{"formula": "gaseous Fe(CO)4(NCMe)", "case": "name: (acetonitrile)tetracarbonyliron", "xc": "PBE0-D3(BJ)//ωB97X-D3(BJ)", "remark": "not checked against measurements; the double hybrid and the other functionals disagree; the ion may have a lower form", "adiabatic electron affinity (AEA) with the anion as a loose complex of fragments [eV]": 1.69}
{"formula": "gaseous Co(SiCl3)(CO)", "case": "name: carbonyl(trichlorosilyl)cobalt", "xc": "ωB97M-V//ωB97X-D3(BJ)", "remark": "not checked against measurements; unsure, as CCSD(T) disagrees", "EA_ad [eV]": 2.03}
{"formula": "gaseous Hf(NMe2)3(NSi2H6)", "case": "name: tris(dimethylamido)(disilylamido)hafnium", "xc": "ωB97M-V//ωB97X-D3(BJ)", "remark": "not checked against measurements; the ion is at best metastable", "EA_ad [eV]": -0.32, "vertical photodetachment energy of the anion [eV]": 0.90}
{"formula": "gaseous ZrCl4(NCMe)", "case": "name: (acetonitrile)tetrachlorozirconium", "xc": "B2GP-PLYP-D3(BJ)//ωB97X-D3(BJ)", "remark": "not checked against measurements; the ion may have a lower form", "adiabatic EA with rearrangement of the anion [eV]": 1.34}
{"formula": "gaseous Y(OAc)3", "case": "name: tris(acetato)yttrium", "xc": "B2GP-PLYP-D3(BJ)//ωB97X-D3(BJ)", "remark": "not checked against measurements; the ion is at best metastable", "EA_ad [eV]": -0.23, "vertical photodetachment energy of the anion [eV]": 0.59}
{"formula": "gaseous Co(MeCp)(C4H6)", "case": "name: (butadiene)(methylcyclopentadienyl)cobalt", "xc": "PBE0-D3(BJ)//ωB97X-D3(BJ)", "remark": "not checked against measurements; the double hybrid and the other functionals disagree; a ground state's spin is unsure", "adiabatic EA with rearrangement of the anion [eV]": 0.19}
{"formula": "gaseous TaOF", "case": "name: fluorooxotantalum", "xc": "ωB97M-V//ωB97X-D3(BJ)", "remark": "not checked against measurements; spin-contaminated; lacks much of the ion's spin-orbit lowering", "EA_ad [eV]": 1.67}
{"formula": "gaseous Hf(NMe2)3(OSiH3)", "case": "name: tris(dimethylamido)(siloxo)hafnium", "xc": "ωB97M-V//ωB97X-D3(BJ)", "remark": "not checked against measurements; the ion is at best metastable", "EA_ad [eV]": -0.58, "vertical photodetachment energy of the anion [eV]": 0.78}
{"formula": "gaseous TiF3(NH3)", "case": "name: amminetrifluorotitanium", "xc": "PBE0-D3(BJ)//ωB97X-D3(BJ)", "remark": "not checked against measurements; a ground state's spin is unsure; this method's vertical and adiabatic electronic energies are in an impossible order, so at least one is poor", "adiabatic electron affinity (AEA) with the anion as a loose complex of fragments [eV]": 0.14}
{"formula": "gaseous MgCp(vinyl)", "case": "name: (cyclopentadienyl)(vinyl)magnesium", "xc": "B2GP-PLYP-D3(BJ)//ωB97X-D3(BJ)", "remark": "not checked against measurements; the ion is at best metastable", "EA_ad [eV]": -0.08, "vertical photodetachment energy of the anion [eV]": 0.46}
{"formula": "gaseous Fe(CO)2(py)", "case": "name: dicarbonyl(pyridine)iron", "xc": "ωB97M-V//ωB97X-D3(BJ)", "remark": "not checked against measurements; spin-contaminated; a ground state's spin is unsure", "EA_ad [eV]": 0.93}
{"formula": "gaseous PMe(OiPr)", "case": "name: isopropoxo(methyl)phosphorus", "xc": "ωB97M-V//ωB97X-D3(BJ)", "remark": "not checked against measurements", "EA_ad [eV]": 0.52}